DFT results

Task: estimate the HSE06 ΔSCF on r2SCAN+rVV10 geometries result for a C atom (in C9H17N2Zr; bonded to H, 2 C and Zr; one of 5 alike) of the adsorbed product of the step O-H* + ZrCp(NMe2)3 → O-Zr(C5H5)(NMe2)2* + HNMe2 on hydroxylated (001) surface of monoclinic ZrO2 with 7.5 bridging OH groups per nm² (adsorbate coverage of 0.93 per nm²) (remark: not checked against measurements; the product may have lower forms).
Answer: core-level C 1s binding-energy shift relative to C bonded to H, 2 C and Zr in gaseous ZrCp(NMe2)3 -0.35 eV

Task: estimate the HSE06 ΔSCF on r2SCAN+rVV10 geometries result for a C atom (bonded to 3 H and Al, and to Ge of the surface) of intact adsorbed AlMe3 on bare Ge(100) p(2×2) surface with tilted dimers (adsorbate coverage of 0.78 per nm²) (remark: not checked against measurements; at best metastable, as a reacted form is lower).
Answer: C 1s photoelectron binding-energy shift ΔEb, taking C bonded to 3 H and Al in gaseous (CH3)3Al as zero -0.17 eV

Q: What does PBEsol ΔSCF on r2SCAN+rVV10 geometries give for a C atom (in C10H31N5Ta; bonded to 3 H and N; one of 10 alike) of reacted Ta(NMe2)5 (turned into C10H31N5Ta (with H from the slab, on O)) on a-Al2O3 (7.2 OH/nm²) (adsorbate coverage of 0.45 per nm²) (remark: not checked against measurements; one small patch, and a learned potential made the glass; the surface is metastable, as it has a lower form; other products may be lower)?
A: The C 1s core-level shift referenced to C with 3 H neighbours and one N neighbour in Ta(NMe2)5 vapour is -0.06 eV.

Task: estimate the r2SCAN ΔSCF on r2SCAN+rVV10 geometries result for a C atom (bonded to 3 H and C; one of 8 alike) of intact adsorbed Ta(NtBu)(NEt2)3 on bare Mo(110) (coverage 0.65 per nm²) (remark: not checked against measurements; the hole is probably overscreened in this small cell; a charge-transfer final state, so the main line may lie higher).
Answer: core-level C 1s binding-energy shift (relative to C bonded to 3 H and C in gaseous Ta(NtBu)(NEt2)3, a weighted mean over 9 such atoms, after adding the adsorbate-free surface's work function) 0.09 eV and final-state (screening) part of the C 1s shift (relative to C bonded to 3 H and C in gaseous Ta(NtBu)(NEt2)3, a weighted mean over 9 such atoms, after adding the adsorbate-free surface's work function) -1.68 eV

Task: estimate the r2SCAN ΔSCF on r2SCAN+rVV10 geometries result for a C atom (in C2H5Al; bonded to 2 H, C and Al) of reacted AlEt3 (split into C2H5Al (on Pd) and 2 × C2H5 (on Pd)) on clean (111) surface of palladium (adsorbate coverage of 0.95 per nm²) (remark: not checked against measurements; other products may be lower).
Answer: core-level C 1s binding-energy shift (relative to C bonded to 2 H, C and Al in gaseous AlEt3, after adding the adsorbate-free surface's work function) -0.65 eV, initial-state part of the C 1s shift (relative to C bonded to 2 H, C and Al in gaseous AlEt3, after adding the adsorbate-free surface's work function) 1.39 eV and final-state (screening) part of the C 1s shift (relative to C bonded to 2 H, C and Al in gaseous AlEt3, after adding the adsorbate-free surface's work function) -2.04 eV

Q: What does HSE06 ΔSCF on r2SCAN+rVV10 geometries give for a C atom (bonded to O and Mo; one of 4 alike) of intact adsorbed Mo(CO)6 on La2O3(0001) (hexagonal phase, clean surface) (adsorbate coverage of 0.83 per nm²) (remark: not checked against measurements; a bond of the surface opens; a little less sure, as it converged slowly)?
A: The core-electron binding-energy shift of C 1s relative to C bonded to O and Mo in molybdenum hexacarbonyl vapour is -2.22 eV.

Task: estimate the HSE06 ΔSCF on r2SCAN+rVV10 geometries result for a C atom (bonded to H and 2 C, and to Si of the surface; one of 2 alike) of intact adsorbed aniline on bare Si(100), with buckled dimers (p(2×2)) (coverage 0.85 per nm²) (remark: not checked against measurements).
Answer: core-level C 1s binding-energy shift relative to C bonded to H and 2 C in gaseous aniline, a mean over 2 such atoms -0.24 eV

Q: What does HSE06 ΔSCF on r2SCAN+rVV10 geometries give for a C atom (bonded to 2 H, O and C) of intact adsorbed EtOH on clean Cu2O(111) (adsorbate coverage of 0.81 per nm²) (remark: not checked against measurements; another termination may be more stable; the surface is metastable, as it has a lower form; includes a rearrangement of the slab; less sure, as electrons probably drifted into a level that the hole pulls down)?
A: The core-level C 1s binding-energy shift relative to C bonded to 2 H, O and C in gaseous EtOH is -0.13 eV.